First-principles data

Compound, Symmetry, Case, Functional, Remark, Result
hexagonal GaW3C2, #194, -2.4% isotropic strain within the (0001) plane, DFT-PBEsol, -, electronic density of states near the Fermi level (within about 0.4 eV) 0.640 states/eV per atom; total energy per atom referenced to zero strain 19.68 meV/atom; mean in-plane stress σ_∥ (positive = tensile) -9.784 GPa
orthorhombic In6CuCo5, #65, -, HISS, -, electronic density of states near the Fermi level (within about 0.4 eV) 0.261 states/eV per atom; degree of spin polarisation around E_F -51.50 %; highest spin moment of any atom 1.773 μB
Ag3Au5Al6, Amm2, at 10 GPa, DFT (r2SCAN), doubtful, electronic density of states near the Fermi level (within about 0.4 eV) 0.166 states/eV per atom
trigonal CrW2TiN4, #156, "-3.6% equibiaxial strain in (0001), other strain components zero", DFT-PBEsol, -, electronic density of states near the Fermi level (within about 0.4 eV) 0.446 states/eV per atom; total energy per atom referenced to zero strain 72.38 meV/atom; mean in-plane stress σ_∥ (positive = tensile) -36.83 GPa
monoclinic Ni6Co3Mn5, #8, -, DFT-PBEsol, doubtful, electronic density of states near the Fermi level (within about 0.4 eV) 1.456 states/eV per atom; degree of spin polarisation around E_F -5.13 %; highest spin moment of any atom 1.567 μB
trigonal NbHf4S8Te2, #156, -, r2SCAN+rVV10, -, electronic density of states near the Fermi level (within about 0.4 eV) 0.283 states/eV per atom; polycrystalline shear modulus in the Voigt-Reuss-Hill approximation 25.34 GPa; E_VRH 61.83 GPa; C11 133.8 GPa; C12 26.44 GPa; C13 8.81 GPa
tetragonal AlIrTcTa, #129, -, hybrid DFT (HSE06), doubtful, electronic density of states near the Fermi level (within about 0.4 eV) 0.189 states/eV per atom
NbRu2Al, Pm-3m, -, DFT (LDA), -, electronic density of states near the Fermi level (within about 0.4 eV) 0.343 states/eV per atom